Task: estimate the r²SCAN result for Pd4SrSi4 (I4/m, #87).
Answer: perceptual lightness L* 75, a* (CIELAB colour) -1, b* (CIELAB color) -5 and CIELAB chroma C* 5

Task: estimate the r²SCAN result for Sn2Pd7Ba3 (R-3m, #166).
Answer: perceptual lightness L* 77, a* (CIELAB colour) 0.00, b* (CIELAB color) 3 and CIELAB chroma C* 3

Q: What does r²SCAN give for GaAuZr (P-6m2, #187)?
A: The perceptual lightness L* is 80, the a* (CIELAB colour) is -5, the b* (CIELAB color) is 5 and the CIELAB chroma C* is 7.

Q: What does r²SCAN give for Zn3La3Si2 (Cmcm, #63)?
A: The perceptual lightness L* is 75, the a* (CIELAB colour) is 1, the b* (CIELAB color) is 2 and the CIELAB chroma C* is 2.

Task: estimate the r²SCAN result for HfMg15 (P-6m2, #187).
Answer: perceptual lightness L* 91, a* (CIELAB colour) 2, b* (CIELAB color) -1 and CIELAB chroma C* 2

Q: What does r²SCAN give for Rh2Sc3Si4 (C2/m, #12)?
A: The perceptual lightness L* is 76, the a* (CIELAB colour) is 1, the b* (CIELAB color) is 1 and the CIELAB chroma C* is 2.

Task: estimate the r²SCAN result for Ta5Nb5W2 (C2/m).
Answer: perceptual lightness L* 77, a* (CIELAB colour) 1, b* (CIELAB color) 0.00 and CIELAB chroma C* 1

Task: estimate the r²SCAN result for AuFeSc2C (P4/mmm, #123).
Answer: perceptual lightness L* 73, a* (CIELAB colour) -3, b* (CIELAB color) 3 and CIELAB chroma C* 4

Task: estimate the r2SCAN+rVV10 result for Bi2Zn2Ba3Sb2 (C2/m, #12).
Answer: perceptual lightness L* 72, a* (CIELAB colour) -1, b* (CIELAB color) 0.00 and CIELAB chroma C* 1

Q: What does r²SCAN give for CrCoIr6 (P4/mmm)?
A: The perceptual lightness L* is 86, the a* (CIELAB colour) is 1, the b* (CIELAB color) is -2 and the CIELAB chroma C* is 2.

Task: estimate the r²SCAN result for MoWNb (P3m1, #156).
Answer: perceptual lightness L* 80, a* (CIELAB colour) 3, b* (CIELAB color) -2 and CIELAB chroma C* 4

Task: estimate the r²SCAN result for Al2ZnRh4Mg (P4/mmm, #123).
Answer: perceptual lightness L* 77, a* (CIELAB colour) 1, b* (CIELAB color) 0.00 and CIELAB chroma C* 1

Task: estimate the r²SCAN result for Mg3ZnBi (P21/m).
Answer: perceptual lightness L* 83, a* (CIELAB colour) 0.00, b* (CIELAB color) -1 and CIELAB chroma C* 1

Q: What does r²SCAN give for CuRh (Pmmn, #59)?
A: The perceptual lightness L* is 86, the a* (CIELAB colour) is 1, the b* (CIELAB color) is 1 and the CIELAB chroma C* is 2.

Q: What does r²SCAN give for Pt3RuSc4 (I4/mmm, #139)?
A: The perceptual lightness L* is 74, the a* (CIELAB colour) is 4, the b* (CIELAB color) is 13 and the CIELAB chroma C* is 13.

Task: estimate the r²SCAN result for SnZnLa3 (C2/m, #12).
Answer: perceptual lightness L* 80, a* (CIELAB colour) -1, b* (CIELAB color) 2 and CIELAB chroma C* 2

Q: What does r²SCAN give for AlGaAg2 (Pmm2, #25)?
A: The perceptual lightness L* is 88, the a* (CIELAB colour) is 2, the b* (CIELAB color) is -1 and the CIELAB chroma C* is 2.

Q: What does r²SCAN give for Sc6SnGe2S3 (C2/m)?
A: The perceptual lightness L* is 73, the a* (CIELAB colour) is -1, the b* (CIELAB color) is 7 and the CIELAB chroma C* is 7.

Task: estimate the r²SCAN result for Mo5B2P (I4/mcm, #140).
Answer: perceptual lightness L* 83, a* (CIELAB colour) 4, b* (CIELAB color) 9 and CIELAB chroma C* 10

Task: estimate the r²SCAN result for In14Mg20K3 (Pm-3m, #221).
Answer: perceptual lightness L* 87, a* (CIELAB colour) -2, b* (CIELAB color) -2 and CIELAB chroma C* 3

Task: estimate the r²SCAN result for IrMo4Ta5 (P4/mmm, #123).
Answer: perceptual lightness L* 80, a* (CIELAB colour) 2, b* (CIELAB color) 4 and CIELAB chroma C* 4

Q: What does r²SCAN give for TiCrGe (I4/mmm)?
A: The perceptual lightness L* is 77, the a* (CIELAB colour) is 3, the b* (CIELAB color) is 6 and the CIELAB chroma C* is 7.

Q: What does r²SCAN give for AuMg2Sc (Cmcm, #63)?
A: The perceptual lightness L* is 84, the a* (CIELAB colour) is -2, the b* (CIELAB color) is 12 and the CIELAB chroma C* is 12.

Task: estimate the r²SCAN result for La2MgCu3Ge4 (P-4m2).
Answer: perceptual lightness L* 77, a* (CIELAB colour) 0.00, b* (CIELAB color) 0.00 and CIELAB chroma C* 1